First-principles data

| Crystal | Space group | System | Theory | Remark | Surface formation energy [J m⁻²] | experimental value |
|---|---|---|---|---|---|---|
| LiBaSr2Sc2GaAs2O5(103) slab | #119 | - | r²SCAN | may be polar | 1.0 | - |
| ZnMnSn2N4(123) slab | #82 | - | r2SCAN+rVV10 | - | 1.5 | - |
| orthorhombic CaCl2(010) slab | #58 | - | r²SCAN | - | 0.3 | - |
| NbV2C(010) slab | #63 | - | r²SCAN | - | 2.8 | - |
| CaMnNbN3(001) slab | #9 | - | r²SCAN | may be polar | 1.3 | - |
| Mn4Al11(10-1) slab | #2 | - | r²SCAN | - | 1.5 | - |
| InSn2Sb(301) slab | #59 | - | r2SCAN+rVV10 | - | 0.7 | - |
| K5BaNb6O18(001) slab | #71 | - | r²SCAN | - | 1.0 | - |
| Mn2TiAl | Fm-3m | (100) surface | r²SCAN | - | 1.8 | - |
| chalcopyrite ZnSiP2 | I-42d | (100) surface | r²SCAN | - | 1.1 | - |
| Ta3CoB3(010) slab | #63 | - | r²SCAN | - | 3.5 | - |
| calcium ferrite-type MgAl2O4 | Pnma | (001) surface | r²SCAN | - | 1.2 | MgAl2O4 (spinel, Fd-3m): mean surface energy = 1.8 J/m² (surface enthalpy, derived indirectly, oxide melt solution calorimetry) |
| Ca2SiO4(110) slab | #122 | - | r²SCAN | - | 1.1 | - |
| Ti2Mn3CoGa2(110) slab | #224 | - | r²SCAN | - | 1.8 | - |
| LiFeCo2(001) slab | #123 | - | r²SCAN | - | 1.3 | - |
| V12Cu3Ga4AlN4(11-23) slab | #146 | - | PBEsol | - | 2.8 | - |
| Na5LiB6O12 | P1 | (1-21) surface | r²SCAN | - | 0.7 | - |
| Zr4IrSi4(111) slab | #12 | - | r²SCAN | - | 2.2 | - |
| K2AsSe3(010) slab | #12 | - | r2SCAN+rVV10 | - | 0.3 | - |
| S | Pnnm | (013) surface | r2SCAN+D4 | - | 0.1 | - |
| Ti7Mn8Sn5(001) slab | #119 | - | r²SCAN | - | 1.6 | - |
| Fe5Co2(11-20) slab | #166 | - | r²SCAN | - | 2.7 | - |
| Cr3GaC(100) slab | #221 | - | r²SCAN | - | 1.7 | - |
| Sm2Cr2Co15(01-12) slab | #166 | - | r²SCAN | - | 1.8 | - |